low-cristobalite SiO2(101) with 4.9 single silanol groups per square nanometre, reaction O-MoOCl3* + H2O → O-MoCl3(OH)2* (addition across a double bond; following O-H* + MoOCl4 → O-MoOCl3* + HCl; the grafted Mo is bonded to one O of the surface), slab model with a 1.63 nm² lateral cell by transition-state theory on ωB97M-V//r2SCAN+rVV10 (remark: not checked against measurements; a higher saddle may lie on the way) => decadic logarithm of the rate per available site in 1/s, from the gas phase over the barrier, at 1 Torr and 100 °C -14.1, decadic logarithm of the rate per available site in 1/s, from the gas phase over the barrier, at 1 Torr and 200 °C -10.8, decadic logarithm of the rate per available site in 1/s, from the gas phase over the barrier, at 1 Torr and 300 °C -8.6, decadic logarithm of the rate per available site in 1/s, from the gas phase over the barrier, at 1 Torr and 400 °C -7.1, log10 k (s⁻¹) for barrier crossing from the adsorbed state, 100 °C -13.9, log10 k (s⁻¹) for barrier crossing from the adsorbed state, 200 °C -8.4
Si(100)-(2×1), with one H on each dimer atom, etch step (*Si)2(*SiH)GeF + HF(g) → (*Si)2GeF2 + *SiH2 (HF breaking the Ge-Si dimer bond; Ge in place of the reacting Si atom), 1.18 nm² cell by transition-state theory on HSE06-D3(BJ)//r2SCAN+rVV10 (remark: r2SCAN+rVV10 missed its lab check on barriers) => log10 of the rate in s⁻¹ at which a free site reacts over the barrier with the gas at 1 Torr, 25 °C -16.7, log10 of the rate in s⁻¹ at which a free site reacts over the barrier with the gas at 1 Torr, 250 °C -8.2, log10 of the rate in s⁻¹ at which a free site reacts over the barrier with the gas at 1 Torr, 600 °C -3.5, log10 k (k in s⁻¹) at 25 °C, starting from the adsorbed state -13.2, log10 k (k in s⁻¹) at 250 °C, starting from the adsorbed state -2.1, log10 k (k in s⁻¹) at 600 °C, starting from the adsorbed state 3.8